Computed values

DFT-PBE predicts that the rutile O2Ti(001) surface (P42/mnm) (film thickness 5.8 Å) has an electron affinity of 4.03 eV. As measured, O2Ti (rutile, P42/mnm) has an electron affinity of 4 eV (single crystal, derived from Au barrier height, assuming effective mass 9 m0, Au Schottky barrier).
DFT-PBEsol predicts that the (11-20) surface of MgScGaO4 (R3m) (4.9 Å film) has an electron affinity of 2.57 eV.
RPBE gives a sheet of SnPtS4 an electron affinity of 4.70 eV.
DFT-PBEsol gives the ordered PbSe0.2Te0.8(110) surface (I4/mmm) (film thickness 6.4 Å) an electron affinity of 3.50 eV.
PBE+D3 gives a slab model of the (11-20) surface of ordered Mg0.5Zn0.5Se (~8 Å thick ({110} of the parent cubic lattice), outermost Se replaced by O) an electron affinity of 3.75 eV.
DFT-PBE gives the (100) surface of In3Ga2P5 (I-4m2) (4.1 Å film) an electron affinity of 3.94 eV.
DFT-PBEsol predicts that a sheet of As4Te3Se3 (remark: doubtful) has an electron affinity of 3.67 eV.
DFT-PBEsol gives a Ge_N center in a sheet of BN (1 in every 16 substituted) an electron affinity of 4.71 eV.
DFT (LDA) gives a freestanding sheet of HfSSe (C2/m) (thickness of 3 layers) an electron affinity of 5.51 eV.
hybrid DFT (HSE06) gives a sheet of Ga2SeS (remark: doubtful) an electron affinity of 3.31 eV.
DFT-PBEsol predicts that the ordered Ga0.6Al0.4As(11-20) surface (R3m) (film thickness 6.0 Å) has an electron affinity of 4.99 eV.
DFT-PBE gives the Al2As4Ga3Sb(010) surface (Imm2) (film thickness 4.1 Å) an electron affinity of 3.80 eV.